DFT results

| crystal | space group | case | theory | cell volume per atom [Å³ per atom] |
|---|---|---|---|---|
| Na2InGaH4 | #38 | uniaxial strain ε = +2.4% along [001] | optB88-vdW | 17 |
| BaRh2Sn2 | #139 | - | r²SCAN | 24 |